PBEsol on HSE06 geometries run on monoclinic HfO2 (space group P21/c), F on O's site next to Mg on Hf's site, charge 0, spin 1/2, on the O site with 3 Hf at a mean 2.08 Å, about C1 symmetry, nucleus: Hf with 7 O at 2.04 to 2.23 Å, 2.23 Å from the atom with the most spin (remark: this charge is never the stable one; the isotropic part lacks core polarization) finished: isotropic hyperfine coupling constant of ¹⁷⁷Hf = -14.0 MHz, ¹⁷⁷Hf dipolar HFC A_dip (A∥ = A_iso + 2A_dip) = -0.25 MHz